| Compound | System | Theory | Remark | Impurity segregation energy with respect to a substitutional lattice site in bulk CoSi₂ (negative if bound) [eV] |
|---|---|---|---|---|
| Ag replacing Co at the Σ11 (113)[11̄0] STGB in fluorite-structure CoSi₂ | Co-site substitution, d = 0.6 Å from the GB plane, GB area per solute 0.94 nm² | r2SCAN meta-GGA | not checked against measurements | -0.52 |